Compound, Space group, System, Method, Remark, Result
diamond cubic silicon, -, "Ge_Si–Siᵢ, net spin 0 μB at charge +2 and 1 μB at charge +1", DD-r2SCAN, "one charge is never the lowest (negative U); the carrier changes its orbital on the way; such barriers missed their lab check, and real ones can be far lower", "classical hole capture barrier at charge +1 from the configuration coordinate diagram 0.04 eV; ΔE_b for h⁺ capture (Marcus), initial charge state +1 0.09 eV"
IGZO (InGaZnO₄), "P2/m, no. 10", "Zn_Ga–V_Ga, with its cations ordered, net spin 1 μB at charge -1 and 0 μB at charge -2", HISS, "one charge is never the lowest (negative U); the spin is unsure; the pair isn't bound at some charges; such barriers missed their lab check, and real ones can be far lower", "E_b,n (classical, CC diagram, q = -1 before capture) 0.04 eV; E_b (Marcus), electron capture, q = -1 0.04 eV; ΔE_b for h⁺ capture (Marcus), initial charge state -2 0.21 eV"
4H-SiC, P63mc, "B on C's site next to a vacancy of C, on the quasi-cubic site of C and the quasi-cubic site of C, net spin 1 μB at charge 0 and 0 μB at charge -1", HISS, "such barriers missed their lab check, and real ones can be far lower", "E_b,n (classical, CC diagram, q = 0 before capture) 0.14 eV; E_b (Marcus), electron capture, q = 0 0.10 eV; ΔE_b for h⁺ capture (Marcus), initial charge state -1 0.78 eV"
beta-silicon nitride, "P6₃/m, no. 176", "Mg_Si–Hᵢ, net spin 1 μB at charge 0 and 0 μB at charge -1, in a metastable form at charge -1", DD-r2SCAN, "from an extrapolated curve; such barriers missed their lab check, and real ones can be far lower", classical hole capture barrier at charge -1 from the configuration coordinate diagram 0.13 eV
polar orthorhombic hafnia, "Pca2₁, no. 29", "C_O defect, on the O site with 3 Hf neighbours at a mean 2.10 Å, net spin 1 μB at charge +1 and 0 μB at charge 0, in a metastable form at charge +1", HSE06 hybrid DFT, "from an extrapolated curve; such barriers missed their lab check, and real ones can be far lower", classical hole capture barrier at charge 0 from the configuration coordinate diagram 0.78 eV
wurtzite zinc(II) oxide, "P6₃mc, no. 186", "P_O defect, net spin 1 μB at charge +2 and 0 μB at charge +1", HSE06 hybrid DFT, "one charge is never the lowest (negative U); such barriers missed their lab check, and real ones can be far lower", "E_b,n (classical, CC diagram, q = +2 before capture) 0.11 eV; E_b (Marcus), electron capture, q = +2 0.08 eV; ΔE_b for h⁺ capture (Marcus), initial charge state +1 0.02 eV"
α-quartz SiO2, P3221, "N on O's site next to interstitial F, net spin 1 μB at charge -1 and 0 μB at charge -2", r2SCAN meta-GGA, "it has rearranged away from the named sites; the pair isn't bound at some charges; one vibration describes it poorly; such barriers missed their lab check, and real ones can be far lower", "E_b,n (classical, CC diagram, q = -1 before capture) 0.04 eV; E_b (Marcus), electron capture, q = -1 0.06 eV"
alpha-Al2O3, R-3c, "vanadium (V, which isn't a vacancy) on Al's site, net spin 0 μB at charge +2 and 1 μB at charge +1", HSE06 hybrid DFT, "such barriers missed their lab check, and real ones can be far lower", "classical hole capture barrier at charge +1 from the configuration coordinate diagram 0.01 eV; ΔE_b for h⁺ capture (Marcus), initial charge state +1 0.00 eV"
monoclinic zirconium dioxide, "P2₁/c, no. 14", "vanadium at the zirconium position, net spin 1 μB at charge +2 and 0 μB at charge +1", r2SCAN meta-GGA, "the same atoms are lower as another defect; one charge would lose its carrier to a band; the host also self-traps holes; from an extrapolated curve; such barriers missed their lab check, and real ones can be far lower", "classical hole capture barrier at charge +1 from the configuration coordinate diagram 0.32 eV; ΔE_b for h⁺ capture (Marcus), initial charge state +1 0.33 eV"
3C-gallium(III) phosphide, -, "Zr_Ga defect, net spin 1 μB at charge 0 and 2 μB at charge -1", HSE06 hybrid DFT, "such barriers missed their lab check, and real ones can be far lower", "E_b,n (classical, CC diagram, q = 0 before capture) 0.15 eV; E_b (Marcus), electron capture, q = 0 0.15 eV"
anatase titania, -, "V_Ti defect, net spin 1 μB at charge -1 and 0 μB at charge -2, in a metastable form at charge -2", DD-r2SCAN, "one charge is never the lowest (negative U); such barriers missed their lab check, and real ones can be far lower", "E_b,n (classical, CC diagram, q = -1 before capture) 0.00 eV; E_b (Marcus), electron capture, q = -1 0.00 eV"
beta-gallium(III) oxide, "C2/m, no. 12", "Mo_Ga defect, on the Ga site with 6 O neighbours at a mean 2.00 Å, net spin 2 μB at charge +1 and 3 μB at charge 0", HISS, "such barriers missed their lab check, and real ones can be far lower", "E_b,n (classical, CC diagram, q = +1 before capture) 0.12 eV; E_b (Marcus), electron capture, q = +1 0.12 eV"